Calculated properties

Compound & Space group & System & Theory & Remark & Axial ⁹¹Zr hyperfine coupling b (A∥ = a + 2b) [MHz] \\
\hline
monoclinic zirconium(IV) oxide & - & $\mathrm{Y_{Zr}}$ defect, charge 0, spin 1/2, about C1 symmetry, nucleus: Zr with 7 O at 2.06 to 2.19 Å, 2.19 Å from the atom with the most spin & HSE06 & a lower, rearranged state exists; the isotropic part lacks core polarization & 0.56 \\
ordered Hf$_{0.5}$Zr$_{0.5}$O$_2$ & Pc, no. 7 & ($\mathrm{Al_{Hf}}$ + $\mathrm{N_{O}}$) complex, polar orthorhombic phase, Hf and Zr in alternate (001) planes, charge -1, spin 1/2, on the O site with 2 Hf and 1 Zr at a mean 2.11 Å, about C1 symmetry, nucleus: Zr with 6 O at 2.01 to 2.34 Å and 1 N at 2.25 Å, 2.25 Å from the atom with the most spin & HSE06 & this charge is never the stable one; the isotropic part lacks core polarization & -0.97 \\